germanium (No. 194), I2-type BSF on (0001) by LDA on r2SCAN geometries -> planar fault energy -81.0 mJ/m²
(111) ISF in zb-GaAs0.75P0.25 (random alloy), in the absence of segregation by HSE06 on r2SCAN geometries (remark: the same calculation in r2SCAN missed its lab check) -> fault energy per unit area 41.6 mJ/m²
AlAs (F-43m), antiphase boundary on (110), after sliding sideways from the ideal structure, under 3% tensile strain along the plane's normal, counting the work against that constant stress by PBEsol on r2SCAN geometries (remark: not checked against measurements) -> planar fault energy 810 mJ/m²
zinc telluride (No. 216), (111) intrinsic stacking fault by HSE06 on r2SCAN geometries -> planar fault energy 17.9 mJ/m²
platinum (No. 225), three-layer twin on (111), two-interface total by PBEsol on r2SCAN geometries (remark: not checked against measurements) -> planar fault energy 311 mJ/m²
InP (F-43m), coherent twin boundary on (111), a rotation twin, with 10×10²⁰ free holes per cm³ by PBEsol on r2SCAN geometries (remark: not checked against measurements) -> planar fault energy 9.5 mJ/m²
ZnS (P63mc), I3 (T2) stacking fault on (0001) by r²SCAN (remark: not checked against measurements) -> planar fault energy -13.8 mJ/m², unrelaxed fault energy -13.4 mJ/m²
aluminum nitride (No. 186), (10-10) inversion domain boundary with the IDB* structure, free-electron density of 2×10²⁰ /cm³ by HSE06 on r2SCAN geometries (remark: not checked against measurements; the cell has little or no gap) -> planar fault energy 241 mJ/m²
gallium phosphide (No. 216), (111) extrinsic stacking fault by PBEsol on r2SCAN geometries (remark: not checked against measurements) -> planar fault energy 33.8 mJ/m²
zinc selenide (No. 216), antiphase boundary with (112) as its boundary plane, after in-plane rigid-body translation from the ideal structure, average of two inequivalent boundaries by LDA on r2SCAN geometries (remark: not checked against measurements; the two boundaries charge each other, so it depends on their spacing) -> planar fault energy 1883 mJ/m²
gallium arsenide (No. 216), (111) intrinsic stacking fault, in-plane biaxial strain of +2% (positive = tensile) by LDA on r2SCAN geometries (remark: not checked against measurements) -> planar fault energy 67.2 mJ/m²
boron arsenide (No. 216), antiphase boundary with (110) as its boundary plane, laterally shifted from the ideal geometry, under 2% biaxial tension in the fault plane by PBEsol on r2SCAN geometries (remark: not checked against measurements) -> planar fault energy 248 mJ/m²
indium antimonide (No. 216), antiphase boundary with (112) as its boundary plane, after in-plane rigid-body translation from the ideal structure, average of two inequivalent boundaries by r²SCAN (remark: not checked against measurements; the two boundaries charge each other, so it depends on their spacing) -> planar fault energy 325 mJ/m²
boron nitride (No. 216), coherent (111) twin boundary, rotation twin, n = 2×10²⁰ cm⁻³ by PBEsol on r2SCAN geometries (remark: not checked against measurements) -> planar fault energy 84.5 mJ/m²
gallium antimonide (No. 216), coherent (111) twin boundary, rotation twin, n = 10×10²⁰ cm⁻³ by PBEsol on r2SCAN geometries (remark: not checked against measurements) -> planar fault energy 14.5 mJ/m²
aluminum antimonide (No. 216), (111) lamella of four hexagonal-stacked layers, two-interface total by LDA on r2SCAN geometries (remark: not checked against measurements) -> planar fault energy 50.3 mJ/m²
silicon carbide (No. 186), (0001) 1SSF(4,2), polytype 6H (Ramsdell), Zhdanov stacking sequence running towards the Si face by PBEsol on r2SCAN geometries -> planar fault energy 3.0 mJ/m²
Pt3Ti (No. 221), antiphase boundary with (111) as its boundary plane, one half-crystal displaced by 1/2[1-10] relative to the other by PBEsol on r2SCAN geometries (remark: the same calculation in r2SCAN missed its lab check) -> planar fault energy 270 mJ/m²
boron phosphide (No. 216), three-layer twin on (111), two-interface total by HSE06 on r2SCAN geometries (remark: not checked against measurements) -> planar fault energy 42.8 mJ/m²
cobalt aluminide (No. 221), antiphase boundary with (110) as its boundary plane, R = 1/2[1-11], after lateral translation from the ideal configuration, normal strain ε = +3%, incl. work against the constant normal stress by LDA on r2SCAN geometries (remark: the same calculation in r2SCAN missed its lab check) -> planar fault energy 937 mJ/m²
MoSi2 (I4/mmm), stacking fault on (110), with a shift of 1/4[1-11], under 2% tensile biaxial strain in the plane by PBEsol on r2SCAN geometries (remark: the same calculation in r2SCAN missed its lab check) -> planar fault energy 187 mJ/m²
CdTe (F-43m), intrinsic stacking fault on (111), under 3% compressive strain along the plane's normal, counting the work against that constant stress by PBEsol on r2SCAN geometries (remark: not checked against measurements) -> planar fault energy 15.9 mJ/m²
indium nitride (No. 186), I2-type BSF on (0001), free-electron density of 10×10²⁰ /cm³ by r²SCAN (remark: not checked against measurements) -> planar fault energy 71.6 mJ/m²
NiGa (No. 221), antiphase boundary with (110) as its boundary plane, displacement vector 1/2[1-11], after lateral displacement from the ideal structure by LDA on r2SCAN geometries (remark: the same calculation in r2SCAN missed its lab check) -> planar fault energy 189 mJ/m²
Au (Fm-3m), intrinsic stacking fault on (111), under 2% compressive biaxial strain in the plane by r²SCAN (remark: not checked against measurements) -> planar fault energy 6.4 mJ/m²
palladium (No. 225), (111) intrinsic stacking fault, in-plane biaxial strain of +2% (positive = tensile) by RPBE on r2SCAN geometries (remark: not checked against measurements) -> planar fault energy 140 mJ/m²
ruthenium (No. 194), (0001) extrinsic stacking fault by LDA on r2SCAN geometries (remark: not checked against measurements) -> planar fault energy 1039 mJ/m²
Be (P63/mmc), inclusion of four cubically stacked layers on (0001), both faces together by r²SCAN (remark: not checked against measurements) -> planar fault energy 1145 mJ/m², unrelaxed fault energy 1214 mJ/m²
cadmium selenide (No. 186), I3 stacking fault, also called T2, on the (0001) plane by LDA on r2SCAN geometries (remark: not checked against measurements) -> planar fault energy -6.1 mJ/m²
zinc oxide (No. 186), (10-10) inversion domain boundary with the IDB* structure, 2% in-plane biaxial compression by r²SCAN (remark: not checked against measurements) -> planar fault energy 199 mJ/m²
(0001) I2 stacking fault in random hcp Ru0.833Ir0.167, in the absence of segregation by r²SCAN (remark: this method missed its lab check) -> fault energy per unit area 576 mJ/m²
deformation-type (intrinsic) stacking fault on (111) in a random fcc Cu0.833Ga0.167 alloy, in the absence of segregation by PBEsol on r2SCAN geometries (remark: the same calculation in r2SCAN missed its lab check) -> fault energy per unit area -18.6 mJ/m²